## wurtzite-derived Mg2N3P
HSE06+BSE results
median energy of optical transitions: 8.591 eV

## CCuInTbY in Pmmm, #47, m/n superlattice, m = 3, n = 3
HSE12s results
calculated band-gap energy: 0.00 eV

## Ag2CuMgSc4 in Amm2, #38, m/n superlattice, m = 1, n = 1
HSE results
calculated band-gap energy: 0.00 eV

## NbMoS4 in R3m, 1 + 1 superlattice
r2SCAN+D3(BJ) results
formation energy: -1.16 eV atom⁻¹

## ordered BaAl0.5Ga0.5SnH in P3m1, #156, m/n superlattice, m = 1, n = 1
HSE results
average volume per atom: 24.3 Å3/atom

## HfOTi in P2/m, #10, m/n superlattice, m = 1, n = 1
TPSS results
remark: doubtful: it includes the strain energy of another functional's geometry
formation energy: -1.82 eV atom⁻¹

## Ge2Nb5Ru in P-4m2, #115
N12-SX results
near-Fermi-level density of states (DOS, window half-width ≈ 0.4 eV): 0.309 states/eV per atom

## ordered Mo0.5W0.5BO4 in P-4, #81, m/n superlattice, m = 1, n = 1
r²SCAN results
formation energy: -2.09 eV atom⁻¹

## americium(III) oxybromide in P4/nmm, #129
TM results
largest on-site spin moment: 5.977 μ_B

## BaPdAgSb2 in P4/nmm
DFT-LDA results
near-Fermi-level density of states (DOS, window half-width ≈ 0.4 eV): 0.360 states/eV per atom

## RbKBa2P2 in P-4m2, 1 + 1 superlattice
vdW-DF-cx results
formation energy: -0.69 eV atom⁻¹

## ordered Cs0.5Rb0.5CuS0.5Se0.5 in Amm2, #38, m/n superlattice, m = 1, n = 1
HSE results
average volume per atom: 34.5 Å3/atom